According to DFT-PBEsol, Ru2Co2NiAl5 (No. 166) has an elastic stiffness constant C33 of 383.6 GPa, an elastic stiffness constant C44 of 116.4 GPa, a Poisson's ratio (Voigt–Reuss–Hill average) of 0.246, a polycrystalline longitudinal sound velocity of 7.193 km s⁻¹, a polycrystalline transverse sound velocity of 4.177 km s⁻¹ and a Debye temperature ΘD from the average sound velocity of 600.7 K.